Computed values

Task: estimate the DFT-r2SCAN result for the (001) surface of Ca2In2O5 (Pnma).
Answer: IP 5.60 eV